Simulation summary

r2SCAN predicts that TiGdGe [#129] has a unscreened plasma energy of free electrons of 2.24 eV, a least unscreened plasma energy over polarisations of 0.24 eV, a lowest plasmon of 15.39 eV, a sunlight absorbed by an opaque piece of 53 %, a daylight through a 10 nm film of 27 % and a width of hyperbolic range of 0.00 eV.
r2SCAN+U predicts that V3O4F2 [P21] has a nearest neighbours (V–O) of 1.75 Å and a nearest neighbours (V–F) of 2.04 Å.
r2SCAN gives CoTiSc [#189] an electrons per atom (filled shells, Sc 3d) of 1.9, a band centre from the Fermi level (filled shells, Sc 3d) of -1.60 eV, an electrons per atom (filled shells, Ti 3d) of 3.0, a band centre from the Fermi level (filled shells, Ti 3d) of -1.56 eV, an electrons per atom (filled shells, Co 3d) of 7.9 and a band centre from the Fermi level (filled shells, Co 3d) of -1.73 eV.
HSE06 predicts that CoAc4Br5 [#71] has a calculated band gap of 0.00 eV.
r2SCAN+rVV10 predicts that C18H32MnN2O8P2 [#2] has an effective density of valence states at 300 K of 7.2e+20 per cm³, a distance to the next valence band of its spin of 0.33 eV and a distance to the valence top of the other spin of 2.48 eV.
r2SCAN gives AgZr3 [#223] a plasma frequency of 3.93 eV, a rms Fermi velocity of 3.11 ×10⁵ m/s and a resistivity times mean free path of 11.3 ×10⁻¹⁶ Ω m².
r2SCAN gives Pt4Rh2Mo [#12] an elastic constant (C11) of 418 GPa, an elastic constant (C12) of 227 GPa, an elastic constant (C13) of 187 GPa, an elastic constant (C22) of 407 GPa, an elastic constant (C23) of 219 GPa and an elastic constant (C33) of 427 GPa.
r2SCAN gives Chevrel-phase lanthanum molybdenum sulfide an elastic constant (C15) of 0.3 GPa.
r2SCAN gives Ba2Sr6RhPd [Fm-3m] an elastic constant (C11) of 34.3 GPa, an elastic constant (C12) of 10.9 GPa and an elastic constant (C44) of 10.3 GPa.
r2SCAN + SOC predicts that Na2HgS2 [Pbca] has a r2SCAN gap with the coupling of 2.67 eV.
r2SCAN gives Ca3InO [Pm-3m] an elastic constant (C11) of 73.1 GPa, an elastic constant (C12) of 44.8 GPa and an elastic constant (C44) of 50.4 GPa.
r2SCAN gives PtCdSr2O6 [#14] a mean Bader basin volume (Sr) of 16.2 Å³, a mean Bader basin volume (Cd) of 13.4 Å³, a mean Bader basin volume (Pt) of 11.2 Å³ and a mean Bader basin volume (O) of 13.2 Å³.